reaction TiCpCl3* → TiCpCl2* + Cl* on Si-terminated C54-TiSi2(111) precovered with 13.9 H per nm², slab area 1.36 × 10⁻¹⁴ cm² per cell; RPBE//rev-vdW-DF2 (remark: the surface itself rearranges; may include a further rebuilding of the surface); energy of the transition state relative to the gas-phase reactant 1.66 eV
the reaction N2H4* → 2 NH2* on Ru(0001) precovered with 11.8 F per nm², 1.02 nm² cell; rev-vdW-DF2 (remark: this method missed its lab check on clean surfaces' barriers; any barrier to entering the layer is left out); energy of the transition state relative to the gas-phase reactant -1.49 eV
dissociation of adsorbed MoOCl₄ into adsorbed MoCl₄ and O on H-covered, Si-terminated tetragonal MoSi₂(112) (7.3 H nm⁻²), slab area 1.24 × 10⁻¹⁴ cm² per cell; rev-vdW-DF2 (remark: this method missed its lab check on clean surfaces' barriers; the barrier may be too high, as the path starts above the reactants' lowest state; the surface itself rearranges; the layer rearranges into a higher form than its reference, and a lower one may exist; any barrier to entering the layer is left out); energy of the transition state relative to the gas-phase reactant -1.16 eV
dissociation step *HCOOH → *HCO + *OH on Cl/Mo(321) with 7.2 Cl atoms per nm² already on the surface, slab area 1.11 × 10⁻¹⁴ cm² per cell; optB88-vdW//rev-vdW-DF2 (remark: the same calculation in rev-vdW-DF2 missed its lab check on clean surfaces' barriers; any barrier to entering the layer is left out); energy of the transition state relative to the gas-phase reactant -0.59 eV
reaction SiH3N(CH3)2* → SiH2N(CH3)2* + H* on Si-terminated PtSi(011) (axes b < a < c) precovered with 3.8 CH2CHCH2 per nm², slab area 1.58 × 10⁻¹⁴ cm² per cell; r2SCAN+rVV10//rev-vdW-DF2 (remark: the same calculation in rev-vdW-DF2 missed its lab check on clean surfaces' barriers; any barrier to entering the layer is left out); energy of the transition state relative to the gas-phase reactant -0.18 eV
SiH₃SiHSiH₃–H bond-breaking step Si₃H₈* → SiH₃SiHSiH₃* + H* on Si-terminated NbSi₂(101̄2) with 7.8 CH₃ nm⁻² preadsorbed, slab area 1.53 × 10⁻¹⁴ cm² per cell; rev-vdW-DF2 (remark: this method missed its lab check on clean surfaces' barriers; the barrier may be too high, as the path starts above the reactants' lowest state; the surface itself rearranges; the layer rearranges into a higher form than its reference, and a lower one may exist; may include a further rebuilding of the surface); energy of the transition state relative to the gas-phase reactant 1.03 eV
dissociation of MoF₅* into MoF₄* and F* on the Si-terminated Mo₃Si(110) surface precovered with 17.7 Si atoms/nm², slab area 1.35 × 10⁻¹⁴ cm² per cell; rev-vdW-DF2 (remark: this method missed its lab check on clean surfaces' barriers; the barrier may be too high, as the path starts above the reactants' lowest state; the surface itself rearranges; the search may have missed a lower arrangement of the layer; the barrier may be too low, as DFT didn't follow the whole path); energy of the transition state relative to the gas-phase reactant -1.63 eV; energy of the transition state less that on the clean surface, both relative to the gas 1.06 eV
the reaction Rh(acac)(cod)* → Rh(cod)* + acac* on Rh(211) precovered with 11.2 H per nm², 1.78 nm² cell, acac: acetylacetonate, cod: 1,5-cyclooctadiene; r2SCAN+rVV10//rev-vdW-DF2 (remark: the same calculation in rev-vdW-DF2 missed its lab check on clean surfaces' barriers; any barrier to entering the layer is left out; only an estimate, as no saddle converged; the slab's lower magnetic state isn't used); energy of the transition state relative to the gas-phase reactant -2.56 eV